We ran HSE06 on KTbS2 (potassium terbium sulfide) (space group R-3m, No. 166) and found that its magnetic moment is 1.50 μB per atom. We ran r2SCAN on hafnium at the lanthanum position in LaZnSbS (space group R-3m, No. 166) (1 out of 8) and found that its substitution energy is 2.82 eV. When a neutral Br vacancy in Ag2HgBr2I2 (space group P2) (28-atom cell) is calculated with r2SCAN (remark: doubtful: the moment doesn't fit the electron count, so bands are partly filled on this k-mesh), the net spin moment of the cell is 0.750 μB and the largest spin moment on one atom is 0.186 μB. We ran HISS on the (010) face of ordered Sn0.5Ge0.25Si0.25 (space group Ama2, No. 40) (12.1 Å thick hydrogen-passivated film) and found that its computed smallest direct gap is 0.900 eV. When neutral germanium on the silicon site (7-fold site) in Ru3Co4Ge2Si2 (space group P3m1, No. 156) (calculated in a cell of 33 atoms) is calculated with HSE06, the density of states within about 0.4 eV of the Fermi level is 0.265 states/eV per atom, the spin polarisation near the Fermi level is 7.06 %, the net spin moment of the cell is 21.74 μB and the largest spin moment on one atom is 2.191 μB. When a neutral scandium vacancy (site 1 of 2) in Sc4InAlN6 (scandium indium aluminum nitride) (space group P2/m, No. 10) (calculated in a cell of 24 atoms) is calculated with r2SCAN, the mean outward shift of the defect site's first shell of neighbours is 0.152 Å and the largest shift of a host atom is 0.182 Å. When a neutral N vacancy in Hf3ZrCN3 (space group Pm-3m) (32-atom cell) is calculated with r2SCAN, the mean outward shift of the defect site's first shell of neighbours is 0.055 Å and the largest shift of a host atom is 0.071 Å. When Ta substituting for Hf in HfWSi (space group Pnma) (1 in 8) is calculated with PBEsol, the density of states within about 0.4 eV of the Fermi level is 0.433 states/eV per atom.